Calculated properties

1. bare rutile TiO2(110), ordered monolayer of the carboxylic acid C12H22O2 (R-COOH → RCOO* + H*, R = undec-10-enyl, H* on a surface anion), 2.61 molecules per nm², 1 per cell: optB88-vdW on rev-vdW-DF2 geometries (remark: not checked against measurements; sensitive to the slab's thickness) average reaction energy per adsorbate (uncoated surface and gas as reference, negative = favourable) -2.92 eV
2. CH$_2$N/D0_23-ZrAl$_3$(110) (Al-terminated): rev-vdW-DF2 Bader net charge Q$_{ads}$ -1.71 e, ΔΦ upon adsorption (1 adsorbate per 1.47 nm²) -0.10 eV, upper end of the adsorbate's harmonic vibrational spectrum 2985 cm^-1
3. zinc-blende InP [F$\bar{4}$3m], Cu$_\text{In}$ defect, total magnetic moment 2 μB for q = 0 and 1 μB for q = -1: r²SCAN (remark: such barriers missed their lab check, and real ones can be far lower) Marcus barrier for electron capture in charge state 0 1.99 eV, activation barrier for capture of a hole at charge -1, Marcus model 0.10 eV
4. Ge solute atom at the [001] symmetric tilt Σ5 (310) grain boundary in face-centred cubic Rh, 1 solute atom per 0.91 nm²: RPBE (remark: the same calculation in r2SCAN missed its lab check) segregation energy at the most stable site, relative to a substitutional site in bulk Rh (negative = favorable segregation) -0.59 eV
5. reaction Ni(iPr-amd)2* → Ni(CH3CH(CH2)NC(CH3)NCH(CH3)CH3)(iPr-amd)* + H* on Al/Ni-terminated NiAl(110) precovered with 8.5 H per nm², 1.64 nm² cell, iPr-amd: N,N'-diisopropylacetamidinate: r2SCAN+rVV10//rev-vdW-DF2 (remark: the same calculation in rev-vdW-DF2 missed its lab check on clean surfaces' barriers; the barrier may be too low, as DFT didn't follow the whole path) E$_a$ from the adsorbed reactant 1.11 eV
6. am-In$_2$O$_3$, In atom (bonded to 6 O; 2.53 Å from the defect) at an O vacancy (charge +2; the missing O was bonded to 4 In; nearest metals In at 2.4 Å, In at 2.4 Å, In at 2.4 Å, In at 2.5 Å and In at 3.1 Å): HSE06 on r2SCAN geometries (remark: such values missed their lab check, which had only other elements; a learned potential made the glass) ¹¹⁵In quadrupole coupling C_Q (eQV_zz/h) 196 MHz
7. Bi$_3$SbTe$_6$ [R$\bar{3}$m], O$_\text{i}$ defect, alloy with ordered site occupancies, growth conditions best suited to forming the defect, μ_O − μ_O(elemental) = -2.2 eV: r2SCAN+rVV10 with HSE06 band edges (remark: a lower state may be missing; the defect may not keep this charge in a larger cell; not checked against measurements) formation energy E$_f$ of the defect with charge +1 for a Fermi level at the top of the valence band 1.75 eV, formation energy E$_f$ of the defect with charge -3 for a Fermi level at the top of the valence band 3.53 eV, formation energy E$_f$ of the defect with charge -4 for a Fermi level at the top of the valence band 4.71 eV
8. ZnF2(110), ligand transfer F* + Hacac → acac* + HF, which hands acac to a top Zn atom (originally bonded to 5 F), 1.65 nm² cell: r2SCAN+rVV10 (remark: this method missed its lab check on barriers; a lower path may exist) activation energy E$_a$, referenced to the adsorbed state 1.01 eV, energy of the transition state relative to the isolated reactants -0.84 eV, reverse barrier from the adsorbed products 0.05 eV
9. gaseous Fe(CO)3, name: tricarbonyliron: binary-encounter-Bethe (BEB) theory on G0W0 levels//ωB97X-D3(BJ) (remark: not checked against measurements) total EI cross section (8 eV) 0.0809 Å², total EI cross section (10 eV) 0.581 Å², total EI cross section (12 eV) 1.14 Å², total EI cross section (15 eV) 1.88 Å², total EI cross section (20 eV) 4.12 Å², total EI cross section (30 eV) 8.07 Å²
10. SnO$_2$ in non-crystalline form, reaction Sn-O + H2O → Sn-OH + H-O of one molecule with one Sn-O bond, one site chosen for a low-lying transition state, bond length 2.05 Å, 5 O on the attacked Sn, 3 Sn on the leaving O at 106° and 126° to the bond, molecule alongside prior to reaction: r2SCAN+rVV10 (remark: a learned potential made the glass; other bonds change too) Bader charge on the attacked Sn atom 2.52 e, QTAIM charge of the leaving O atom -1.28 e, net atomic charge of the molecule's O from Bader analysis -1.32 e, QTAIM charge of the transferred H atom 0.67 e
11. bare (10$\bar{1}$0) face of GaN, F atom (bonded to Ga of the surface) of the adsorbed product of the step WF6 → WF5* + F*, θ = 1.01 nm⁻²: r2SCAN+rVV10 (remark: the product may have lower forms) F–Ga bond length to the surface 1.76 angstrom, height above the topmost non-hydrogen atom of the adsorbate-free surface 1.7 angstrom
12. corundum (Al$_2$O$_3$), Cl$_\text{O}$ defect, charge state +1, C2 symmetry: r²SCAN ⟨d(Cl–Al)⟩ over 2 Al neighbors of the defect Cl 2.125 angstrom, total spin magnetic moment 0 μ_B